orthorhombic iron rhodium [Pmma] by PBEsol (remark: not the ground state; doubtful) => Fermi-surface average of vF 2.350 10⁵ m/s
hexagonal lutetium monoxide [P63/mmc], on the lattice of ScO by PBEsol (remark: doubtful) => Fermi-surface average of vF 4.228 10⁵ m/s
cubic NbTa2Mo [F-43m], on the lattice of NbW2Mo by HISS (remark: doubtful) => Fermi-surface average of vF 7.299 10⁵ m/s
cubic Ir3In [Pm-3m], on the lattice of Pt3In by r2SCAN+SOC (remark: doubtful) => Fermi-surface average of vF 2.739 10⁵ m/s
tetragonal Y2PdAg [P4/mmm], +1% biaxial strain in the (110) plane by r²SCAN (remark: doubtful) => Fermi-surface average of vF 5.169 10⁵ m/s
tetragonal SrPb2Bi [P4/mmm], +0.8% biaxial strain in the (110) plane by HSE06 => Fermi-surface average of vF 6.869 10⁵ m/s, elastic strain energy 0.559 meV per atom, mean biaxial stress (tension positive) 0.513 GPa
rhombohedral BaRhZn2 [R-3m] by PBEsol (remark: doubtful) => Fermi-surface average of vF 3.963 10⁵ m/s
Ba2PtGa [R3m] by r2SCAN+rVV10 (remark: doubtful) => Fermi-surface average of vF 2.444 10⁵ m/s
alpha-Ta2C [P-3m1], +2.4% shear strain between [11-20] and [1-100] by r²SCAN (remark: doubtful) => Fermi-surface average of vF 4.528 10⁵ m/s
Ti3Te [Pm-3m] by LDA (remark: doubtful) => Fermi-surface average of vF 2.670 10⁵ m/s
tetragonal MgScSi2 [P4/mmm], on the lattice of MgScGe2 by r2SCAN+D3(BJ)-ATM (remark: doubtful) => Fermi-surface average of vF 6.325 10⁵ m/s
orthorhombic ZnYGaSn [Pmmm] by PBEsol (remark: doubtful) => Fermi-surface average of vF 6.523 10⁵ m/s
tetragonal Ir2ZnGa [P4/mmm] by mBEEF (remark: doubtful) => Fermi-surface average of vF 10.54 10⁵ m/s
tetragonal PdAuSn [I4mm], on the lattice of AgAuSn by HISS (remark: doubtful) => Fermi-surface average of vF 10.31 10⁵ m/s
tetragonal Hf2MnRh [P4/mmm] by r²SCAN (remark: doubtful) => Fermi-surface average of vF 3.157 10⁵ m/s
SrSbAs [P3m1], on the lattice of BaSbAs by optB88-vdW (remark: doubtful) => Fermi-surface average of vF 5.695 10⁵ m/s
cubic PdAg [Pm-3m] by PBEsol => Fermi-surface average of vF 3.824 10⁵ m/s, Hill-averaged shear modulus GH 30.90 GPa, modulus of elasticity (Hill average) 86.85 GPa, C11 154.3 GPa, C12 152.2 GPa, C44 97.89 GPa
cubic V2MoFe [Fm-3m] by HSEsol (remark: doubtful) => Fermi-surface average of vF 3.649 10⁵ m/s
orthorhombic RuCu3 [Cmmm] by BEEF-vdW (remark: doubtful) => Fermi-surface average of vF 5.336 10⁵ m/s
cubic CeAu2Cd [Fm-3m] by LDA (remark: doubtful) => Fermi-surface average of vF 1.886 10⁵ m/s
rhombohedral Y2TeSe [R3m] by LDA (remark: doubtful) => Fermi-surface average of vF 2.867 10⁵ m/s
BaNi [P63/mmc] by PBEsol (remark: doubtful) => Fermi-surface average of vF 2.440 10⁵ m/s
Ba3Ca [Cmmm] by r2SCAN+SOC (remark: doubtful) => Fermi-surface average of vF 2.429 10⁵ m/s
Mg2CuSn [F-43m] by WC (remark: doubtful) => Fermi-surface average of vF 9.737 10⁵ m/s